* aqueous [La(C6H4O2)2(H2O)5]⁻, distorted capped square antiprismatic, singlet, ligand bound by 4 phenolic O; ligand, in any protonation state: catecholate: ωB97M-V/SMD//B3LYP-D4 with no outer waters HOMO level -7.074 eV, energy of the lowest unoccupied molecular orbital (which may be diffuse) 0.574 eV, Gibbs energy of solvation in a continuum solvent -312.8 kJ mol⁻¹, dipole moment about the center of mass 7.41 D
* aqueous [Cr(C2H4NO2)(OH)(H2O)3]⁺, octahedral, quartet, ligand bound by 1 amine N and 1 carboxyl O; ligand, in any protonation state: glycinate: ωB97M-V/SMD//B3LYP-D4 with no outer waters HOMO level -9.904 eV, energy of the lowest unoccupied molecular orbital (which may be diffuse) 0.445 eV, Gibbs energy of solvation in a continuum solvent -395.0 kJ mol⁻¹, dipole moment about the center of mass 10.14 D